First-principles data

rev-vdW-DF2//r2SCAN+rVV10 run on TiN(111) capped by 1 ML O in the next-layer N positions, with one in three O bearing H, reaction H2 → H* + H*, 0.93 nm² cell (remark: not checked against measurements) finished: reaction energy to the adsorbed products, relative to the separated reactants = 1.10 eV
optB88-vdW//rev-vdW-DF2 run on reaction Mo((CH3)3CN)2Cl2* → Mo(CH3C(CH2)(CH3)N)((CH3)3CN)Cl2* + H* on Mo(110) (remark: this method puts whole depositions too far uphill) finished: reaction energy with each species adsorbed separately = -0.55 eV
optB88-vdW//rev-vdW-DF2 run on the reaction RhCl3* → RhCl2* + Cl* on Rh(111) (remark: this method puts whole depositions too far uphill) finished: reaction energy with each species adsorbed separately = -0.25 eV
rev-vdW-DF2 run on CO2(a) → CO(a) + O(a) on the Ru(0001) surface with a preadsorbed oxygen density of 9.8 atoms/nm², 1.02 nm² cell (remark: not checked against measurements) finished: reaction energy with each species adsorbed separately = -0.46 eV
rev-vdW-DF2//r2SCAN+rVV10 run on amorphous SiO2 with 4.1 OH per nm², reaction O-H* + Ru(chd)(CO)3 → O-Ru(CO)3(chd·H)* (Ru(chd)(CO)3 = tricarbonyl(1,3-cyclohexadiene)ruthenium) at a full inhibitor layer of acetic acid (bound by AcOH + OH* → C2H3O2* + H2O; 3.4 per nm²), less one molecule per cell,, 1.45 nm² cell (remark: not checked against measurements; one patch of a glass that a learned potential made; the slab has a lower form) finished: reaction energy to the adsorbed products, relative to the separated reactants = 0.10 eV
r2SCAN+rVV10//rev-vdW-DF2 run on reaction TaH(Cp)* → Ta(Cp)* + H* on N-terminated ε-TaN(10-11) (remark: this method puts whole depositions too far uphill) finished: reaction energy with each species adsorbed separately = -0.06 eV
rev-vdW-DF2 run on CH3CHOH* dissociation to CH3CHO* + H* at the (111) surface of iridium (remark: not checked against measurements) finished: reaction energy with each species adsorbed separately = -0.01 eV
rev-vdW-DF2 run on reaction Ti(CH3)* → Ti* + CH3* on Si-terminated C49-TiSi2(021) (axes a < c < b) (remark: this method puts whole depositions too far uphill) finished: reaction energy with each species adsorbed separately = -0.34 eV